First-principles data

With HSEsol, we obtain for a neutral Ge vacancy (3-fold site) in a sheet of Ge2O3 (30-atom cell) an E_vac − E_VBM of 6.9 eV.

With HSE06, we obtain for the (100) face of γ-TeO₂ (10.7 Å slab) an E_vac − E_VBM of 7.4 eV.

Calculations on the (100) face of HfGeO₄ (space group P4/nbm, tetragonal) (10.2 Å slab) with HSE06 yield an E_vac − E_VBM of 8.6 eV.

With HISS+SOC, we obtain for the (001) face of PtS₂ (space group Fd-3m, cubic) (7.5 Å slab) an E_vac − E_VBM of 6.3 eV.

With PBEsol, we obtain for the (100) face of ordered Mg₀.₅Zn₀.₅O (space group Pna2₁, orthorhombic) (14.1 Å slab) an E_vac − E_VBM of 5.6 eV.

With HSE06, we obtain for the (110) face of Ga₂AsBi (space group I-42d, tetragonal) (14.9 Å slab) an E_vac − E_VBM of 4.7 eV.

With HISS, we obtain for an isolated sheet of MgBi₂Te₄ (space group R-3m, rhombohedral) (2L) an E_vac − E_VBM of 5.4 eV.

With r2SCAN+D3(BJ), we obtain for the (010) surface of In2AlNP2 (space group Imm2) (9.8 Å film) an E_vac − E_VBM of 4.6 eV.

With HSE06, we obtain for the (100) surface of IrF4 (space group Fdd2) (9.4 Å film) an E_vac − E_VBM of 7.6 eV.

With r2SCAN, we obtain for the (110) surface of Fe2HfF8 (space group I-42m) (3.5 Å film) (remark: doubtful: the run may have ended in a false, metastable or unconverged electronic or spin state) an E_vac − E_VBM of 6.8 eV.

Calculations on the (100) face of Be₄CdTe₅ (space group I-4m2, tetragonal) (8.1 Å slab) with N12 yield an E_vac − E_VBM of 4.6 eV.

With PBEsol, we obtain for the (001) face of Li₂O (space group P4₂/mnm, tetragonal) (4.6 Å slab) an E_vac − E_VBM of 4.7 eV.